VHf3S4Te4 (P3m1), +2.4% shear strain between [11-20] and [0001] by hybrid DFT (HSE06) -> calculated band gap 0.00 eV